## monoclinic Ta$_3$NbC$_2$Se$_4$ (space group Cm, #8)
DFT-LDA results
remark: doubtful: it includes the strain energy of another functional's geometry
energy of mixing from Nb2CSe2 and Ta2CSe2 in the R-3m structure: -1.898 meV/atom